First-principles data

1. bare (110) surface of rutile TiO₂, reacted acetic acid (split into C2H3O2 (on Ti) and H (on O)), adsorbate coverage of 0.87 per nm²: r2SCAN on r2SCAN+rVV10 geometries (remark: other products may be lower) vacuum-level shift upon adsorption (vs. the adsorbate-free surface) -0.93 eV
2. amorphous HfO₂ with 6.7 OH groups/nm², intact adsorbed SiMe2Cl2, adsorbate coverage of 0.84 per nm²: r2SCAN on r2SCAN+rVV10 geometries (remark: one small patch, and a learned potential made the glass; at best metastable, as a reacted form is lower; a bond of the surface opens) vacuum-level shift upon adsorption (vs. the adsorbate-free surface) 0.30 eV
3. (0001) surface of β-Si₃N₄ with 6.0 F/nm² and 6.0 NH/nm², intact adsorbed Hf(OMe)4, adsorbate coverage of 0.67 per nm²: r2SCAN on r2SCAN+rVV10 geometries (remark: at best metastable, as a reacted form is lower) vacuum-level shift upon adsorption (vs. the adsorbate-free surface) -0.50 eV
4. surface-hydroxylated bixbyite-structured In₂O₃(111) bearing 3.4 bridge-bonded OH per nm², reacted HF (split into F (on In) and H (on O)), adsorbate coverage of 0.56 per nm²: r2SCAN on r2SCAN+rVV10 geometries (remark: other products may be lower) vacuum-level shift upon adsorption (vs. the adsorbate-free surface) 0.33 eV
5. clean GaAs(110), intact adsorbed AlEt3, adsorbate coverage of 0.74 per nm²: r2SCAN on r2SCAN+rVV10 geometries (remark: partly dissociated, with a bond stretched by over 18%) vacuum-level shift upon adsorption (vs. the adsorbate-free surface) -0.45 eV
6. (2×1)-reconstructed Si(100) surface with each dimer atom capped by one H, adsorbed product of the step Si-H* + Cu(dmap)2 → Si-Cu(dmap)* + Hdmap (dmap = 1-dimethylamino-2-propoxo), adsorbate coverage of 0.85 per nm²: r2SCAN on r2SCAN+rVV10 geometries (remark: the product may have lower forms) vacuum-level shift upon adsorption (vs. the adsorbate-free surface) -0.71 eV
7. clean GaN(101̄0), intact adsorbed Cl2, adsorbate coverage of 1.01 per nm²: r2SCAN on r2SCAN+rVV10 geometries (remark: at best metastable, as a reacted form is lower) vacuum-level shift upon adsorption (vs. the adsorbate-free surface) 0.85 eV
8. Al₂O₃ (amorphous, bare surface), intact adsorbed BCl3, adsorbate coverage of 0.90 per nm²: r2SCAN on r2SCAN+rVV10 geometries (remark: one small patch, and a learned potential made the glass; at best metastable, as a reacted form is lower; a bond of the surface opens) vacuum-level shift upon adsorption (vs. the adsorbate-free surface) 0.32 eV
9. clean (100) surface of germanium with p(2×2) ordering of buckled dimers, intact adsorbed SiMe3(OMe), adsorbate coverage of 0.78 per nm²: r2SCAN on r2SCAN+rVV10 geometries vacuum-level shift upon adsorption (vs. the adsorbate-free surface) -0.95 eV
10. Si₀.₅Ge₀.₅(100)-p(2×2) (clean, asymmetric-dimer model), intact adsorbed CO2, adsorbate coverage of 0.82 per nm²: r2SCAN on r2SCAN+rVV10 geometries (remark: one random arrangement of the alloy) vacuum-level shift upon adsorption (vs. the adsorbate-free surface) 0.61 eV
11. hydroxylated bixbyite Y2O3(111), with 3.1 bridging OH per nm², reacted EtSH (split into C2H5S (on Y) and H (on O)), coverage 0.52 per nm²: r2SCAN on r2SCAN+rVV10 geometries (remark: other products may be lower) vacuum-level shift upon adsorption (vs. the adsorbate-free surface) 0.16 eV
12. hydroxyl-covered monoclinic ZrO₂(1̄11) with a bridging OH density of 4.5 × 10¹⁴ cm⁻², adsorbed product of the step (O)2Zr(NEtMe)2* + H2O → (O)2Zr(NEtMe)(OH)* + HNEtMe (earlier: Zr(NEtMe)4 binds at O-H and loses NEtMe as HNEtMe, then the grafted group loses NEtMe as HNEtMe to another O-H), adsorbate coverage of 0.75 per nm²: r2SCAN on r2SCAN+rVV10 geometries (remark: the product may have lower forms) vacuum-level shift upon adsorption (vs. the adsorbate-free surface) -0.14 eV